Simulation summary

compound & space group & functional & activation energy for hole hopping [eV] \\
\hline
monoclinic Mg4O5Zn & #12 & r2SCAN+rVV10 & 0.17 \\